Computed values

Task: estimate the r2SCAN result for Mg at the Σ11 (113)[1-10] symmetric tilt grain boundary in bcc Mo (one solute atom per 0.99 nm²) (remark: not checked against measurements).
Answer: E_seg^FS (substitutional site in bulk Mo → as-cleaved surface site, negative = bound) -1.69 eV

Q: What does r2SCAN give for Zn at the Mo(110)/TiN(111) coincidence interface with N-terminated TiN (areal solute density 1/0.98 nm⁻², commensurate 14:13 surface cells, θ = 0.8°, ε(TiN) = 0.2%, -2.7%) (remark: not checked against measurements; an idealized interface, with no sites tried inside the TiN; the fracture surfaces are metastable)?
A: The free-surface segregation energy of a substitutional solute in molybdenum, segregated to the Mo fracture surface (negative if bound) is -1.58 eV.